Simulation summary

| Compound | Symmetry | Case | lab value | Method | Remark | Magnetization M [μB/atom] |
|---|---|---|---|---|---|---|
| CrNiF₆ | R-3, #148 | - | - | GGA-PBEsol | not the ground state | 0.50 |
| ZnGdPtGe2 | I-4m2 | - | - | GGA-PBEsol | - | 1.39 |
| CoRh₂Hf | P4/mmm, #123 | - | - | HSE12 | - | 0.66 |
| SrCaFe4Ge4 | Cmmm | - | - | r2SCAN meta-GGA | - | 1.06 |
| Mn₃MgSe₃Te | P3m1, #156 | - | - | PBEsol+SOC | not the ground state | 1.86 |
| NiFeY₂ | P4/mmm, #123 | - | - | GGA-PBEsol | - | 0.30 |
| Hf2CrN3 | Immm | - | - | r²SCAN-L | - | 0.41 |
| GaAu₂Mn | Fm-3m, #225 | +2.4% uniaxial strain along [110] | - | GGA-PBEsol | - | 0.97 |
| MnTe (manganese telluride) | Cmc2₁, #36 | +2.4% uniaxial strain along [100], other dimensions held | - | optB88-vdW+U | - | 0.00 |
| NiPd₄ | C2/m, #12 | - | - | r2SCAN meta-GGA | doubtful | 0.49 |
| TiCo2Al2 | I4/mmm | - | - | HSE06 hybrid DFT | doubtful: it relaxed to a cell whose proportions differ from the given one's by over 8% | 0.68 |
| InMn₂AgTe₄ | I-42m, #121 | +1.5% biaxial strain in the (001) plane | - | HSE06 hybrid DFT | - | 0.00 |
| SiRu2O6 | P-31m | - | - | SCAN | doubtful: the run may have ended in a false, metastable or unconverged electronic or spin state | 0.00 |
| CuCr₂MnN | P4/mmm, #123 | - | - | GGA-PBEsol | - | 0.16 |
| Co3Al2Si | P4/mmm | - | - | HSE12 | - | 0.36 |
| Ni₂V | Cmcm, #63 | - | - | r²SCAN+SOC | - | 0.20 |
| α-oxygen | C2/m, #12 | - | - | rVV10 | - | 1.00 |
| GeRu2O6 | P-31m | - | - | SCAN | doubtful: the run may have ended in a false, metastable or unconverged electronic or spin state | 0.00 |
| Cd₂RuTi₃ | P4/mmm, #123 | - | - | PBEsol+SOC | - | 0.11 |
| L12 trinickel aluminide | - | +1% uniaxial strain along [001] | unstrained Ni3Al (Pm-3m): saturation moment per atom = 0.0563 μB (magnetization measurement) | HSE06 hybrid DFT | - | 0.30 |
| Ag₃Ti | P6₃/mmc, #194 | -2% biaxial strain in the (0001) plane | - | r2SCAN meta-GGA | - | 0.41 |
| MnCuGdGe₂ | I-4m2, #119 | -3.6% biaxial strain in the (100) plane, other dimensions held | - | PBEsol+U | - | 2.02 |
| V₂CuO₄ | Fd-3m, #227 | - | - | TASK | not the ground state | 0.43 |
| MnCo2AuN | P4/mmm | - | - | PBEsol+SOC | - | 1.21 |